Computed values

monoclinic ZrO$_2$, F–C defect pair ($\mathrm{F_{O}}$–$\mathrm{C_{O}}$), charge 0, spin 1/2, on the O site with 4 Zr at a mean 2.21 Å and the O site with 3 Zr at a mean 2.09 Å, about C1 symmetry, nucleus: Zr with 5 O at 2.09 to 2.17 Å, 1 F at 2.22 Å and 1 C at 2.24 Å, 2.24 Å from the atom with the most spin; DD-PBE0 on HSE06 geometries (remark: this charge is never the stable one; the isotropic part lacks core polarization); b(⁹¹Zr) (axial hf coupling, A∥ = a + 2b): -12.5 MHz